DFT results

| Compound | Case | Theory | Remark | Segregation energy relative to a substitutional site in bulk CuAl2 (negative = favorable segregation) [eV] |
|---|---|---|---|---|
| θ-CuAl2 with Cl substituted on Cu sites at the (112)[1-10] symmetric tilt grain boundary | one Cu atom replaced by solute per 0.83 nm² of GB, 1.6 Å from the boundary plane | DFT (r2SCAN) | not checked against measurements; the solute relaxes over 1 Å off that site | -1.02 |